Calculated properties

Ru2CoNi (space group P2/m)
functional: AM05
net magnetic moment μ: 0.61 μB/atom

Hf2O8VW (space group No. 65)
functional: LDA
net magnetic moment μ: 0.21 μB/atom